Simulation summary

## hydrogen-terminated germanium (110) with one Ge-H bond per top-layer atom, etch step (*Ge)(*GeH)2Ge• + FNO(g) → (*Ge)(*GeH)2GeF + NO(g) (the dangling bond taking F from FNO), 1.36 nm² cell
r²SCAN+rVV10 results
remark: this method missed its lab check on barriers; a lower path may exist; no saddle was found; semilocal DFT tends to lower or remove radicals' barriers
activation energy barrier with the start of the path taken as zero: 0.00 eV
effective activation energy Ea,eff (largest rise from any state to any subsequent state, desorption included): 0.13 eV

## hydroxylated monoclinic-phase ZrO2 (-111), bridging OH site density 4.5 per nm², reaction O-H* + O-ZrBr3* → (O)2ZrBr2* + HBr (later ligand exchange; following O-H* + ZrBr4 → O-ZrBr3* + HBr; the grafted Zr is bonded to two O and one OH of the surface), 1.33 nm² cell
ωB97M-V//r²SCAN+rVV10 results
remark: r2SCAN+rVV10 missed its lab check on barriers; may be largely strain; the saddle may be that of another motion
activation barrier relative to an intermediate: 2.16 eV
barrier for the back reaction out of an intermediate: 1.64 eV
Ea,overall incl. desorption (largest energy increase from any state to a later one): 2.59 eV

## β-Si3N4(0001) with 6.0 NH2 and 6.0 NH per nm², reaction N-Zr(NH2)(NMe2)2* + NH3 → N-Zr(NH2)2(NMe2)* + HNMe2 (co-reactant's ligand exchange; following N-H* + Zr(NMe2)4 → N-Zr(NMe2)3* + HNMe2 and then N-Zr(NMe2)3* + NH3 → N-Zr(NH2)(NMe2)2* + HNMe2; the grafted Zr is bonded to one NH and one NH2 of the surface), 1.50 nm² cell
r²SCAN+rVV10 results
remark: this method missed its lab check on barriers
activation energy from the adsorbed state: 0.84 eV
E(TS) − E(separated reactants): 0.26 eV
reverse barrier height measured from the adsorbed product state: 0.74 eV
overall ΔE‡ including the desorption step (greatest rise from any state to any that follows it): 1.01 eV

## α-quartz SiO2(0001) with a silanol number of 9.7 OH/nm² (all geminal), etch step (*O)2SiF(OH) + HF(g) + NH3(g) → (*O)2SiF2 + H2O(g) + NH3(g) (HF replacing OH, with NH3 as the proton's relay), 1.44 nm² cell
HSE06-D3(BJ)//r²SCAN+rVV10 with a CCSD(T) cluster correction results
remark: r2SCAN+rVV10 missed its lab check on barriers; a higher saddle may lie on the way; a proton is already shared or passed in the adsorbed state; the saddle covers only a later part of the step; the saddle may be that of another motion
activation energy from the adsorbed state: 0.68 eV
effective activation energy Ea,eff (largest rise from any state to any subsequent state, desorption included): 1.23 eV

## alpha-AlF3 (01-12), 5-fold coordinated site, ligand transfer F* + SiCl4 → Cl* + SiFCl3, which hands Cl to a top Al atom (originally bonded to 5 F), 1.92 nm² cell
rev-vdW-DF2//r²SCAN+rVV10 results
remark: r2SCAN+rVV10 missed its lab check on barriers
activation energy from the adsorbed state: 0.36 eV
energy of the TS referenced to the separated reactants: -0.15 eV
activation energy of the reverse reaction, measured from the adsorbed products: 0.16 eV

## bare anatase TiO2(101), reaction SiH3* → SiH2* + H* (further dissociation; following SiH3(NiPr2) → SiH3* + NiPr2*; the grafted Si is bonded to one O of the surface), 1.16 nm² cell
HSE06-D3(BJ)//r²SCAN+rVV10 results
remark: not checked against measurements
forward activation energy: 0.95 eV
backward reaction barrier: 0.02 eV

## dimer-reconstructed Si(100)-(2×1) surface with each dimer atom capped by one Cl, etch step Cl(g) → Cl (on its neighbour Si), with none of the surface's bonds parted (the first reaction of Cl• near the Si-Si back bond of (*O)(*Si)(*SiCl)SiCl; O inserted in one of its back bonds), 1.18 nm² cell
RPBE//r²SCAN+rVV10 results
remark: r2SCAN+rVV10 missed its lab check on barriers; another bond may react more easily; its electronic state is in doubt; semilocal DFT tends to lower or remove radicals' barriers; the etchant has already bound at the start; the path was followed in a higher electronic state; the saddle may be that of another motion
transition-state energy relative to the initial state of the path: 0.03 eV

## bare rutile GeO2(110) slab, etch step CF4(g) → CF3 (on 1 O) + F (on 1 Ge) (CF4 breaking its C-F bond), 1.07 nm² cell
rev-vdW-DF2//r²SCAN+rVV10 results
remark: not checked against measurements; sensitive to the slab's thickness
activation energy from the adsorbed state: 1.86 eV
ΔE‡ measured from the separated reactants: 1.57 eV
ΔE‡_rev: 2.81 eV
effective barrier (largest energy rise from an earlier to a later state along the pathway): 1.86 eV

## hydroxylated α-Al2O3(0001), with 15.3 bridging OH per nm², reaction O-H* + TiBr4 → O-TiBr3* + HBr (first ligand exchange), 1.37 nm² cell
RPBE//r²SCAN+rVV10 results
remark: r2SCAN+rVV10 missed its lab check on barriers
activation barrier, largest rise from a minimum to a saddle: 1.03 eV
E(TS) − E(separated reactants): 1.29 eV
reverse activation energy (largest rise from a minimum to a saddle point): 0.87 eV
overall ΔE‡ including the desorption step (greatest rise from any state to any that follows it): 1.29 eV

## bare cubic TaN(100), distorted, etch step ClF3(g) → Cl (on 1 Ta) + 3 F (each on 1 Ta) (ClF3 breaking its Cl-F bond), 1.54 nm² cell
r²SCAN+rVV10 results
remark: not checked against measurements; no saddle was found; the ideal slab's distortion is peculiar to this cell
transition-state energy relative to the initial state of the path: 0.00 eV

## clean Ru(10-10), etch step HF(g) → F (on 1 Ru) + H (on 3 Ru) (HF breaking its H-F bond), 0.92 nm² cell
rev-vdW-DF2//r²SCAN+rVV10 results
remark: not checked against measurements; its electronic state is in doubt; r2SCAN+rVV10's magnetism here may be an artefact
activation energy from the adsorbed state: 0.26 eV
energy of the TS referenced to the separated reactants: -0.09 eV
backward reaction barrier: 0.90 eV

## clean c(4×4)β-reconstructed AlAs(001) surface, reaction PH3(g) → PH2* + H* (dissociative adsorption) at the two atoms of one dimer (bare As and bare As), the dimer is the middle one of its block, 1.28 nm² cell
rev-vdW-DF2//r²SCAN+rVV10 results
remark: r2SCAN+rVV10 missed its lab check on barriers
activation energy from the adsorbed state: 1.80 eV
E(TS) − E(separated reactants): 1.57 eV
effective barrier (largest climb from any state to a later one along the reaction path): 1.80 eV